Computed values

SevenNet-0 (machine-learned potential) gives tetragonal B2CS (space group I-42d, tetragonal) a lowest zone-centre optic mode frequency (negative when imaginary) of 372.1 1/cm.

PET-OMat-S (machine-learned potential) gives trigonal SnZnS2 (space group P-3m1, trigonal) a lowest zone-centre optic mode frequency (negative when imaginary) of -94.22 1/cm.

PET-OMat-S (machine-learned potential) gives tetragonal MgFePd6 (space group P4/mmm, tetragonal) a lowest zone-centre optic mode frequency (negative when imaginary) of 93.32 1/cm.

PET-OMat-S (machine-learned potential) gives trigonal AgCu4S4 (space group P-3m1, trigonal) a lowest zone-centre optic mode frequency (negative when imaginary) of 31.57 1/cm.

MACE-MPA-0 (machine-learned potential) predicts that trigonal NbGe2O6 (space group P-31m, trigonal) has a lowest zone-centre optic mode frequency (negative when imaginary) of 134.7 1/cm.

MACE-MPA-0 (machine-learned potential) gives tetragonal CdCoO2 (space group P4/mmm, tetragonal) a lowest zone-centre optic mode frequency (negative when imaginary) of -49.51 1/cm.

SevenNet-l3i5 (machine-learned potential) predicts that monoclinic SnPSe2 (space group P2_1/m, monoclinic) has a lowest zone-centre optic mode frequency (negative when imaginary) of -137.1 1/cm.

HSE06 predicts that trigonal NaRuS2 (space group P-3m1, trigonal) has a lowest zone-centre optic mode frequency (negative when imaginary) of -171.4 1/cm.